tetragonal Y6In3O2 (I4/mmm, No. 139)
functional: r²SCAN+rVV10
E_form: -1.51 eV per atom

Zr6Pd16Ge7 (Fm-3m)
functional: r²SCAN
mass per unit volume: 9.76 g/cm3
energy relative to competing phases: 85 meV per atom
crystal binding energy relative to isolated atoms: 5.08 eV per atom
total density of states (TDOS) at EF: 0.46 per eV per atom

tetragonal In4SnBi2Te (P4mm, No. 99)
functional: r²SCAN+rVV10
interlayer slip barrier per unit area: 15.36 meV Å⁻²
barrier height for layer gliding (at the higher-barrier gap where there are two): 15.36 meV Å⁻²

tetragonal TaNiPd (P4/nmm, No. 129)
functional: OFR2
mass per unit volume: 13.46 g/cm3
total density of states (TDOS) at EF: 0.41 per eV per atom